DFT results

Crystal, Symmetry, Case, Theory, Remark, Surface energy [J/m²], experimental value
CFKO3Sr(11-20) slab, P-6m2, 13.1 Å thick film, PBE, doubtful: it includes the strain energy of another functional's geometry, 0.4, -
SnGeSSe, R3m, "(11-20) surface, 8.0 Å film", PBEsol, -, 0.3, -
B2 HfRu(1 1 0) slab, Pm-3m, 11.3 Å thick film, PET-OMAD-S (machine-learned potential), -, 2.3, -
GaInN2(11-20) slab, P3m1, 10.1 Å thick film, PET-MAD-S 1.6 (machine-learned potential), -, 1.4, -
AlGeY(0 1 0) slab, Cmcm, 5.2 Å thick film, PET-OMat-S (machine-learned potential), -, 1.1, -
Na2Bi2S3Te, Cm, "(010) surface, 8.3 Å film", PBE, -, 0.3, -
CoGeIrSi(0 0 1) slab, P21, 9.6 Å thick film, LDA, doubtful: it includes the strain energy of another functional's geometry, 2.0, -
CuPt-ordered AsGa2P(11-20) slab, R3m, 6.0 Å thick film, revPBE, -, 0.6, -
hcp Ti(0001) slab, -, 16.2 Å thick film, LDA (VWN), doubtful: it includes the strain energy of another functional's geometry, 2.2, Ti (P63/mmc): mean surface energy 1.7 J/m²
NiPtTe2(11-20) slab, R3m, 5.8 Å thick film, PBEsol, -, 0.6, -
C49 HfSi2, Cmcm, "(001) surface, 5.5 Å film", PBE, doubtful: it includes the strain energy of another functional's geometry, 1.6, -
Fe(1 1 1) slab, Fm-3m, 5.9 Å thick film, r²SCAN, doubtful: it includes the strain energy of another functional's geometry, 2.9, Fe (Im-3m): mean surface energy 2.1 J/m² (generally measured just below the melting point)
HgSSeZn(11-20) slab, R3m, 8.3 Å thick film, PBE, -, 0.2, -
CNZr2(1 1 0) slab, P4/mmm, 7.0 Å thick film, PBE, -, 1.4, -
AsNbPTa(0 1 0) slab, Pc, 14.5 Å thick film, optB88-vdW, doubtful: it includes the strain energy of another functional's geometry, 2.1, -
B2 MoW(1 1 0) slab, -, 4.5 Å thick film, EAM (force field), -, 2.4, -